First-principles data

formula  symmetry  system  method  result
AlZnTa2  Amm2  under biaxial strain of +3% in the (001) plane  PET-MAD-S 1.6 (machine-learned potential)  mean atomic volume 16.7 Å³ per atom
PdNiSn4  P4/mmm  on the lattice of PdAuSn4  r²SCAN+SOC  density of states within about 0.2 eV of the Fermi energy 0.477 states/eV per atom